{"formula": "bare TiN(100) versus amorphous Si3N4 with 4.3 NH2 and 4.3 NH per nm²", "case": "initial uptake of SiH2I2 after the inhibitor aniline (100 Pa; a layer with a one-molecule gap in each cell wherever it stays), precursor at 10 Pa", "xc": "transition-state theory on rev-vdW-DF2//r2SCAN+rVV10 (no better than guessing on published processes)", "remark": "this method missed its lab check on sticking probabilities; first steps on ideal surfaces, not a film's selectivity; one patch of a glass that a learned potential made; the limits are for a further step that takes 1 s or no time; the slab has a lower form; this approach missed its lab check on selectivity; uptake on TiN(100) may be too high", "lower bound on log₁₀(r_TiN(100)/r_Si3N4) at 250 °C": -9.3, "lower bound on log₁₀(r_TiN(100)/r_Si3N4) at 400 °C": -9.7, "lower bound on log₁₀(r_TiN(100)/r_Si3N4) at 550 °C": -9.9, "upper limit of log10 of the uptake rate on TiN(100) over that on Si3N4 at 250 °C": 0.5, "upper limit of log10 of the uptake rate on TiN(100) over that on Si3N4 at 400 °C": 0.9, "upper limit of log10 of the uptake rate on TiN(100) over that on Si3N4 at 550 °C": 1.2}